Calculated properties

crystal; symmetry; case; theory; remark; result
TlPb2O2Br; P21/m; -; HSE06+D3; -; computed band gap E_g 2.25 eV
NbRh; P4/mmm; -; DFT (PBE); -; formation energy -0.42 eV per atom
NH-bridged dimer H-Si(NH)-NH-Si-Cl (strain = +0.5%); -; -; VASP (PBE, half hole); -; "N 1s core-level shift -0.88 eV; Si 2p core-level shift of the left atom 0.80 eV"
Ti2Hg2O; #164; (0001) surface; r2SCAN meta-GGA; -; E_surf 0.87 J/m²
LuZrPd2; P4/mmm; -; r2SCAN meta-GGA; -; formation energy -0.75 eV per atom
Nb dissolved in Cu at 560°C under −0.8 GPa; -; -; our DFT code (LDA); positive pressure is hydrostatic tension; "vacancy–solute binding energy 0.193 eV; solute relaxation volume 8.28 Å3; pre-exponential frequency factor 5.53 THz; solute diffusion coefficient as log₁₀ D (D in cm²/s) -14.03"
Mg2Rh3Ge; #164; -; DFT (PBEsol); -; net magnetic moment μ 0.00 Bohr magnetons per atom
Zn2GaSe3I; P1; -; derived from our DFT code (HSE06), and from the study of doping limits (r²SCAN+rVV10, against HSE06's band edges); -; energy difference between the n-type and p-type doping limits 0.85 eV
Y2AlSi2; Immm; (011) surface; r2SCAN meta-GGA; -; E_vac − E_F 3.44 eV
BaU2O7; I4/mmm; -; r²SCAN+rVV10; -; "density ρ 8.35 g cm⁻³; formation energy ΔE_cp relative to the most competing phases 136 meV atom⁻¹; cohesive energy of the solid 6.69 eV per atom"
Si: silicon with 3 O and 1 Si added, structure 60aca4; -; -; our DFT code (PBEsol); -; net change in energy since the start 0.01 eV
Ba2CuO2Br; #59; -; r²SCAN+rVV10; -; net magnetic moment μ 0.00 Bohr magnetons per atom
Nb3Os2CuSn3; P-62m; -; r2SCAN meta-GGA; -; "density ρ 11.53 g cm⁻³; formation energy ΔE_cp relative to the most competing phases 161 meV atom⁻¹; cohesive energy of the solid 5.48 eV per atom; density of states at the Fermi level 0.93 per eV per atom"
ThAl4C4; I4/m; (110) surface; r²SCAN+rVV10; -; E_surf 2.00 J/m²
Pt/Pd/Ir(111) at −1.6% strain, 110 °C; -; -; VASP (RPBE); -; "d-band centre position E_d -2.18 eV; E_exch with layer 2 (minimum) 0.06 eV; ν(M–CO) of atop CO 473 1/cm; thermal desorption temperature 309 K; CO coverage θ 0.25 ML"
NV (charge state −1, cap = Ge, side = back = Sn) in zinc-blende SiC with strain components (−2%, 0%, 0%); -; -; VASP (PBE); -; "zero-field splitting parameter D 1866 MHz; transverse zero-field splitting E 93.5 MHz; isotropic ¹³C HFCC at C1 134 MHz; ¹³C dipolar hyperfine coupling b at C1 15.7 MHz"